Calculations on the reaction SiFN(CH3)2* → N(CH3)2* + SiF* on Si-terminated hexagonal MoSi2(10-11) with optB88-vdW//rev-vdW-DF2 (remark: the same calculation in rev-vdW-DF2 missed its lab check; no saddle was found on the path) yield an E_max(proposed path) − E(adsorbed reactant) of 0.51 eV.
Calculations on the reaction RuO4* → RuO3* + O* on Al-terminated RuAl(100) precovered with 2.8 CH3CH(CH2)CH3 per nm² (simulation cell of 1.07 nm² in the surface plane) with optB88-vdW//rev-vdW-DF2 (remark: the same calculation in rev-vdW-DF2 missed its lab check on clean surfaces' barriers; the surface itself rearranges; the layer rearranges into a higher form than its reference, and a lower one may exist; the barrier may be too high, as the path starts above the reactants' lowest state; no saddle, and the path may rise further) yield an E_max(proposed path) − E(adsorbed reactant) of 0.86 eV.